Simulation summary

r2SCAN+D3(BJ)-ATM run on titanium trisulphide (TiS3), two-dimensional structure finished: ionisation energy = 5.57 eV
PBEsol+D3(BJ) run on CdSnP2 in R3m, (11-20) surface, 4.2 Å film finished: ionisation energy = 5.56 eV
LDA run on orthorhombic Ge2Si in #31, (1 0 0) surface plane, H-passivated thin film, t = 8.0 Å finished: ionisation energy = 4.69 eV
PBE run on cubic BrSW in #216, (0 0 1) surface plane, 5.0 Å thick finished: ionisation energy = 4.40 eV